1. low quartz (silicon dioxide): LDA average electron effective mass 0.49 m₀; vs observed: SiO2 (amorphous): electron mass = 0.5 m_e (film, tunnelling effective mass, thermally grown thin oxide, Fowler-Nordheim tunnelling)
2. CsPbBr2Cl (P4/mmm), +1.6% biaxial strain in the (100) plane, other dimensions held: WC average electron effective mass 0.21 m₀
3. indium monosulfide, two-dimensional crystal, uniaxially strained in-plane by +0.8%, normal to a shortest lattice vector: PBEsol+D3(BJ) average electron effective mass 0.23 m₀
4. monoclinic MgZnAs2O7 (#12), 67% unlike-species pairs, C2 ordering: PBE+D4 average electron effective mass 0.35 m₀
5. orthorhombic YScAlN3 (#44), at a pressure of 4 GPa: BLYP (remark: doubtful) average electron effective mass 0.33 m₀
6. W2Mo2S7Se (Pm), -1.5% biaxial strain in the (001) plane: GFN1-xTB (tight binding) (remark: doubtful: it relaxed to a cell whose proportions differ from the given one's by over 8%) average electron effective mass 1.13 m₀
7. orthorhombic Sn2GeSiO8 (#35): PBEsol average electron effective mass 0.23 m₀
8. ScGaN2 (P3m1), +3% biaxial strain in the (11-20) plane, other dimensions held: GLLB-SC average electron effective mass 0.22 m₀
9. Sc2AsPO8 (I-4m2), +1% uniaxial strain along [100]: PBE (remark: doubtful) average electron effective mass 0.90 m₀
10. rhombohedral ZnPbCl6 (#148): r²SCAN+D3(BJ) average electron effective mass 0.63 m₀
11. YSc3InN5 (Cm), -0.5% biaxial strain in the (010) plane: PBEsol average electron effective mass 0.38 m₀
12. In4AlP5 (Imm2), at 2 GPa: PBEsol average electron effective mass 0.09 m₀
13. orthorhombic SnTi2O6 (#21): LDA average electron effective mass 1.70 m₀
14. orthorhombic Mg3Zn4S3Se4 (#44): PBEsol average electron effective mass 0.16 m₀
15. orthorhombic HfZrGe2O8 (#21): PBE average electron effective mass 0.56 m₀
16. cubic caesium antimonide, -3% [110] uniaxial strain: PBE average electron effective mass 0.16 m₀